First-principles data

* Ba3SiCl2 (space group Immm): WC theoretical Eg 0.00 eV
* TaWGe (tantalum tungsten germanide) (space group P-62m): DFT (r2SCAN) theoretical Eg 0.00 eV
* InGa4Al2P7 (indium gallium aluminum phosphide) (space group R3m): hybrid DFT (HSE06) theoretical Eg 1.95 eV
* Hg2Mn3Se4Te (space group Imm2): hybrid DFT (HSE06) theoretical Eg 0.69 eV
* CaZrPb2O6 (calcium zirconium lead oxide) (space group P4mm): GW (G₀W₀@PBE) theoretical Eg 1.52 eV
* TiV3O8 (titanium vanadium oxide) (space group Pm): HSEsol theoretical Eg 2.03 eV
* Sn2NbPbO6 (tin niobium lead oxide) (space group P4mm), on the lattice of Sn2TiPbO6: TASK theoretical Eg 0.00 eV
* TaPdTe4 (tantalum palladium telluride) (space group Cm): hybrid DFT (HSE06) theoretical Eg 0.00 eV